| Crystal | Symmetry | Case | Method | Remark | Mean energy to give off all its HBr [eV per molecule] |
|---|---|---|---|---|---|
| triclinic (C₂H₆SBr)₂(TeBr₆) | P1̄ | species: HBr, start: crystal | r2SCAN+D4 | the crystal is unstable | 0.37 |